Zr4ZnGaC2 in P-6m2, (11-20) surface, 8.2 Å film
functional: SevenNet-l3i5 (machine-learned potential)
surface energy γ: 1.51 J m⁻²

titanium in P6/mmm, (10-11) slab, 15.9 Å thick
functional: GGA-PBEsol
surface energy γ: 2.21 J m⁻²
expt.: Ti (phase not stated): mean surface energy = 1.69 J/m² (solid-vapor, at the melting point)